DFT results

| formula | space group | functional | result |
|---|---|---|---|
| Y₂Mg₂Os | No. 139 | r2SCAN+rVV10 | total magnetic moment per atom 0.0 μB per atom |
| (001) Na₂ZnO₂ surface | No. 14 | r2SCAN | surface energy per unit area 0.8 J/m^2 |